Calculated properties

formula, space group, system, method, typical nearest-neighbor distance d(Ti–Ti) [Å], typical distance d(Ti–Al) to the closest Al atom [Å], typical nearest-neighbor distance d(Al–Al) [Å]
Al2Ti, Cmmm, "antisite disorder, long-range order parameter -0.01, where 1 is ordered and 0 random", GGA-PBEsol, 2.79, 2.75, 2.77